Computed values

r2SCAN meta-GGA predicts that the (111) surface of Bi3 S2 Se2 (C2/m) (remark: on the BiSeS side of (111), O nearest to Bi, H to S) has a r2SCAN H2O(g) dissociative chemisorption barrier of 0.17 eV. r2SCAN meta-GGA predicts that the (010) surface of Hf5C4N (Immm) has a surface formation energy of 1.80 J m⁻². r2SCAN meta-GGA predicts that the (041) surface of scandium digermanide (ScGe2) (Cmcm) has a surface formation energy of 1.17 J m⁻². HSE06 hybrid DFT predicts that Ca3SnO3Te (Pmn21) has a theoretical energy band gap of 1.17 eV. r2SCAN meta-GGA gives CeSi2 (I41/amd) a cell volume per atom of 20.3 Å³ per atom. HSE06 with spin-orbit coupling where it matters, over all directions predicts that Al4Ge3O12 (C2/m) has a me* of 0.38 m_e. G0W0 with spin-orbit coupling gives Be1 Mg3 Te4 (I-42m) a theoretical energy band gap of 3.71 eV. r2SCAN meta-GGA gives As8 Co1 Fe3 (P2/m) an enthalpy of formation of -0.18 eV/atom. r2SCAN meta-GGA predicts that B2 Co1 Ta1 (Pnma) has a magnetization M of 0.00 μB/atom. r2SCAN meta-GGA predicts that the (10-11) surface of Al3 Co1 Nb1 Sc1 (P6_3mc) has a surface formation energy of 1.90 J m⁻². r2SCAN meta-GGA gives the (100) surface of ordered TiGe0.5Si1.5 (C2) a surface formation energy of 1.78 J m⁻². r2SCAN meta-GGA gives C8 Ca4 W4 Zr3 (C2/m) a cell volume per atom of 15.7 Å³ per atom. a hydrogen-like model (on r2SCAN's band mass) predicts that H at an interstitial site in Cu1 S3 Ta1 (P-1) (remark: a hydrogen-like estimate) has a donor energy level below the bottom of the conduction band of 0.00 eV and an energy separation between the deepest defect level and the nearest band edge of 0.00 eV. r2SCAN+rVV10 predicts that Bi3 Ga5 O12 (R3c) has an enthalpy of formation of -1.74 eV/atom. r2SCAN+rVV10 predicts that the (001) surface of Se5 Te1 W3 (Cm) has a surface formation energy of 0.18 J m⁻². r2SCAN meta-GGA predicts that La2Co6Al27 (R-3m) has a magnetization M of 0.00 μB/atom.